Computed values

According to DFT (r2SCAN), KTb(SO4)2 in P-3m1, No. 164 has an E_form of -2.2 eV atom⁻¹. At the r2SCAN+rVV10 level, Co3InN in Pm-3m, No. 221 shows an E_form of 0.0 eV atom⁻¹. When V3B4 (Immm) is measured, the density is 5.43 g/cm³ (orthorhombic, theoretical density). At the DFT (PBE) level, V3B4 in Immm, No. 71 shows a mass density of 5.45 g/cm³, an energy relative to competing phases of -4 meV per atom, a cohesive energy per atom of 6.71 eV atom⁻¹ and a density of states at the Fermi energy of 0.42 per eV per atom. According to DFT (PBE), Re3S4Cl in P-1, No. 2 has a volume per atom of 24 A^3/atom. Measurements on PbCO3 (Pnma) find a band gap of 4.4 eV. Measurements on PbCO3 (cerussite, Pnma) find a density of 6.58 g/cm³. According to PBE0, PbCO3 in R-3c, No. 167 has a calculated smallest direct band-gap energy Eg,dir of 5.73 eV, a mass density of 5.91 g/cm³ and an energy relative to competing phases of 16 meV per atom. According to r2SCAN+rVV10, Na2B3O in I4/mmm, No. 139 has a magnetic moment of 0.0 Bohr magnetons per atom. At the r2SCAN+U level, TiV3O6 in R3 shows an E_form of -2.7 eV atom⁻¹. According to PBE+U, LiFe3O6 in R3, No. 146 has a mass density of 4.46 g/cm³. At the r2SCAN+rVV10 level, PbThF6 in Pc shows a ΔE_rxn for hydrolytic decomposition yielding HF of 1.13 eV per H₂O. At the hybrid DFT (HSE06) level, NaTl2SbTe4 in I-42m, No. 121 shows a calculated smallest direct band-gap energy Eg,dir of 0.52 eV. At the DFT (PBE) level, LaSnSbP in P4/nmm, No. 129 shows a mass density of 5.65 g/cm³, an energy relative to competing phases of 90 meV per atom, a cohesive energy per atom of 4.10 eV atom⁻¹ and a density of states at the Fermi energy of 0.26 per eV per atom. At the DFT (r2SCAN) level, CaZr(BO3)2 in R-3, No. 148 shows a mass density of 3.64 g/cm³, an energy relative to competing phases of 9 meV per atom and a cohesive energy per atom of 6.89 eV atom⁻¹. According to DFT (r2SCAN), SnSi2O5 in C2/c, No. 15 has an E_form of -2.5 eV atom⁻¹. At the DFT (r2SCAN) level, Zr5SiSb3 in P63/mcm shows an energy release (−ΔE) on reactive uptake of F2 of 9.51 eV per molecule and a first-step gravimetric F2 capacity of 8.9 %. According to hybrid DFT (HSE06), Hg4AsSeBr in R3m has a calculated Eg of 1.7 eV. According to DFT (r2SCAN), LaLuAl2O6 in Imm2, No. 44 has a volume per atom of 10 A^3/atom.